Simulation summary

Task: estimate the LAK ΔSCF on r2SCAN geometries result for an In atom (neighbours O at 2.04, 2.12, 2.22 and 2.24 Å; H at 1.81 Å; nearest metal In at 3.24 Å; 1.81 Å from the defect) at interstitial H (charge -1; as H on metal; nearest metals In at 1.8 Å, In at 2.2 Å, In at 2.5 Å, Ga at 3.0 Å and Ga at 3.2 Å) in amorphous ternary oxide containing indium and gallium in a mole ratio of 1 to 1 (remark: not checked against measurements; a learned potential made the glass; usually not the lowest form at this charge; without the cell's charged background, about 0.2 eV higher per unit of positive charge).
Answer: In 3d core-level shift (CLS) from the mean In binding energy in the pristine film -0.38 eV

Q: What does r2SCAN ΔSCF give for an In atom (with a share of the trapped electrons; neighbours O at 2.14, 2.16 and 2.16 Å; H at 2.01 Å; nearest metal Zn at 2.76 Å; 1.71 Å from the defect) at an O vacancy holding one H (charge -1; as H on metal; the missing O was bonded to 4 In; nearest metals In at 1.7 Å, In at 2.4 Å, In at 2.5 Å, In at 2.5 Å and Zn at 2.8 Å) in amorphous ternary oxide containing indium and zinc in a mole ratio of 2 to 1 (remark: not checked against measurements; a learned potential made the glass; it may ionize in a larger cell; metals trap two of the electrons, and in HSE06 such forms are almost never as stable as charge +1; includes a lasting rearrangement of the glass; without the cell's charged background, about 0.2 eV higher per unit of positive charge)?
A: The In 3d core-level shift (CLS) from the mean In binding energy in the pristine film is -0.41 eV.

Task: estimate the HSE06 ΔSCF on r2SCAN geometries result for an In atom (with a share of the trapped electrons; neighbours O at 2.14, 2.21, 2.22 and 2.32 Å; nearest metal In at 2.85 Å; 2.85 Å from the defect) at interstitial H (charge -1; as a hydroxyl; nearest metals Zn at 2.5 Å, In at 2.6 Å, In at 2.9 Å, In at 2.9 Å and In at 3.0 Å) in amorphous In-Zn oxide (In:Zn = 5:1) (remark: not checked against measurements; a learned potential made the glass; it may ionize in a larger cell; metals trap two of the electrons, and in HSE06 such forms are almost never as stable as charge +1; without the cell's charged background, about 0.2 eV higher per unit of positive charge).
Answer: In 3d core-level shift (CLS) from the mean In binding energy in the pristine film -0.32 eV